Calculated properties

Within r2SCAN+U, hexagonal InFeO$_{3}$ is found to have a mass per unit volume of 6.14 g/cm3 and a formation energy ΔE$_{cp}$ relative to the most competing phases of 12 meV per atom.

CaGeO$_{4}$ (space group No. 2) was studied in r2SCAN meta-GGA, where its mass per unit volume equals 3.28 g/cm3, its formation energy ΔE$_{cp}$ relative to the most competing phases equals 82 meV per atom and its cohesive energy per atom equals 4.92 eV/atom.

InHg$_{6}$AgSi$_{4}$O$_{4}$F$_{24}$ (space group No. 1) was studied in r2SCAN meta-GGA, where its mass per unit volume equals 7.02 g/cm3, its formation energy ΔE$_{cp}$ relative to the most competing phases equals 42 meV per atom and its cohesive energy per atom equals 3.83 eV/atom.

Within r2SCAN meta-GGA, Th3Ga2P2 (space group R-3m) is found to have a mass per unit volume of 8.86 g/cm3, a formation energy ΔE$_{cp}$ relative to the most competing phases of 20 meV per atom, a cohesive energy per atom of 5.62 eV/atom and a total density of states (TDOS) at E$_{F}$ of 0.48 per eV per atom.

FeGeF$_{7}$ (space group No. 14) was studied in r2SCAN+U+rVV10, where its mass per unit volume equals 4.13 g/cm3 and its formation energy ΔE$_{cp}$ relative to the most competing phases equals 15 meV per atom.

MoMg$_{3}$N$_{4}$ (space group No. 13) was studied in r2SCAN meta-GGA, where its mass per unit volume equals 4.59 g/cm3, its formation energy ΔE$_{cp}$ relative to the most competing phases equals 102 meV per atom and its cohesive energy per atom equals 4.64 eV/atom.

Within r2SCAN meta-GGA, Si$_{3}$BN$_{5}$ (space group No. 143) is found to have a mass per unit volume of 2.99 g/cm3, a formation energy ΔE$_{cp}$ relative to the most competing phases of 145 meV per atom and a cohesive energy per atom of 6.06 eV/atom.

Within r2SCAN+rVV10, Hf$_{3}$P$_{2}$S$_{3}$ (space group No. 10) is found to have a mass per unit volume of 6.70 g/cm3, a formation energy ΔE$_{cp}$ relative to the most competing phases of 95 meV per atom, a cohesive energy per atom of 6.04 eV/atom and a total density of states (TDOS) at E$_{F}$ of 0.11 per eV per atom.

MoNbO$_{2}$ (space group No. 14) was studied in r2SCAN meta-GGA, where its mass per unit volume equals 7.24 g/cm3, its formation energy ΔE$_{cp}$ relative to the most competing phases equals 149 meV per atom, its cohesive energy per atom equals 6.38 eV/atom and its total density of states (TDOS) at E$_{F}$ equals 0.24 per eV per atom.

Within r2SCAN+U, Ir$_{3}$Ru$_{2}$Ti$_{3}$Si$_{2}$O$_{20}$ (space group No. 65) is found to have a mass per unit volume of 7.24 g/cm3 and a total density of states (TDOS) at E$_{F}$ of 0.145 per eV per atom.

Experiment gives SrSi (CrB type (CaSi isotype), Cmcm) a density of 3.39 g/cm³ (single crystal). Within r2SCAN meta-GGA, CrB-type SrSi (space group Cmcm) (no spin) is found to have a mass per unit volume of 3.47 g/cm3, a cohesive energy per atom of 3.78 eV/atom and a total density of states (TDOS) at E$_{F}$ of 0.278 per eV per atom.

Al$_{3}$MnGe (space group No. 166) was studied in r2SCAN meta-GGA, where its mass per unit volume equals 3.92 g/cm3, its formation energy ΔE$_{cp}$ relative to the most competing phases equals 176 meV per atom, its cohesive energy per atom equals 3.58 eV/atom and its total density of states (TDOS) at E$_{F}$ equals 0.37 per eV per atom.

Within r2SCAN+rVV10, Ta3Se4 (space group Pnnm) is found to have a mass per unit volume of 10.49 g/cm3, a cohesive energy per atom of 5.85 eV/atom and a total density of states (TDOS) at E$_{F}$ of 0.301 per eV per atom.

Within r2SCAN+rVV10, AuGeP (space group No. 160) is found to have a mass per unit volume of 7.76 g/cm3 and a cohesive energy per atom of 3.90 eV/atom.

As measured, In2Co (CuMg2 type, Fddd) has a density of 8.68 g/cm³. In$_{2}$Co (space group No. 123) (treated as non-magnetic) was studied in r2SCAN meta-GGA, where its mass per unit volume equals 8.33 g/cm3, its cohesive energy per atom equals 3.12 eV/atom and its total density of states (TDOS) at E$_{F}$ equals 0.621 per eV per atom.

Ti4In3B2 (space group C2/m) was studied in r2SCAN meta-GGA, where its mass per unit volume equals 6.44 g/cm3, its formation energy ΔE$_{cp}$ relative to the most competing phases equals 53 meV per atom, its cohesive energy per atom equals 4.76 eV/atom and its total density of states (TDOS) at E$_{F}$ equals 0.36 per eV per atom.